## AlH3(N(CH3)3) adsorbed on Al-terminated θ-CuAl2(001) precovered with 2.2 Me-amd per nm², 1.83 nm² cell, Me-amd: N,N'-dimethylacetamidinate
RPBE//rev-vdW-DF2 results
remark: the same calculation in rev-vdW-DF2 missed its lab check on clean surfaces; the layer has a lower arrangement that the search missed
energy of adsorption (negative = exothermic): 0.72 eV

## (benzene)(1,3-cyclohexadiene)ruthenium adsorbed on W(110), with half a layer of O in threefold hollows (2×1), not dissociated, surface concentration 0.88E14 cm-2
rev-vdW-DF2 results
remark: not checked against measurements; partly dissociated, with a bond stretched by over 18%; at best metastable, as a reacted form is lower in r2SCAN+rVV10
adsorption energy, defined as E(adsorbate/surface) − E(surface) − E(free adsorbate): -0.61 eV

## Pt(MeCp)Me3 adsorbed on 4H-SiC(0001), with one H on each top Si atom, not dissociated, surface concentration 1.02E14 cm-2
rev-vdW-DF2//r²SCAN+rVV10 results
remark: not checked against measurements
adsorption energy, defined as E(adsorbate/surface) − E(surface) − E(free adsorbate): -0.44 eV

## CH3_ads on iridium (100)
optB88-vdW//rev-vdW-DF2 results
remark: the same calculation in rev-vdW-DF2 missed its lab check
energy of adsorption (negative = exothermic): -2.26 eV
formation energy (reference species: CH4(g), H2(g)): 0.15 eV

## HBr on am-Ta2O5 with a surface OH concentration of 4.7×10¹⁴ cm⁻², not dissociated, surface concentration 0.79E14 cm-2
r²SCAN+rVV10 results
remark: not checked against measurements; one small patch, and a learned potential made the glass; the surface is metastable, as it has a lower form; at best metastable, as a reacted form is lower in r2SCAN+rVV10
adsorption energy, defined as E(adsorbate/surface) − E(surface) − E(free adsorbate): -0.48 eV

## NF3 adsorbed on bare GaN(10-10), coverage 1.01 per nm², intact
HSE06-D3//r²SCAN+rVV10 results
remark: not checked against measurements; at best metastable, as a reacted form is lower in r2SCAN+rVV10
adsorption energy, defined as E(adsorbate/surface) − E(surface) − E(free adsorbate): -0.32 eV

## MoOBr adsorbed on Si-terminated Mo3Si(110) precovered with 8.9 O per nm², 1.35 nm² cell
optB88-vdW//rev-vdW-DF2 results
remark: the same calculation in rev-vdW-DF2 missed its lab check on clean surfaces; the surface itself rearranges; the layer has a lower arrangement that the search missed
energy of adsorption (negative = exothermic): -4.90 eV

## CH3CH2OH on PF3-precovered Mo(110) (3.6 PF3/nm²), in-plane cell area 1.12 nm²
RPBE//rev-vdW-DF2 results
remark: the same calculation in rev-vdW-DF2 missed its lab check on clean surfaces
energy of adsorption (negative = exothermic): -0.47 eV
adsorption energy penalty vs. the clean surface (positive = weaker binding): -0.33 eV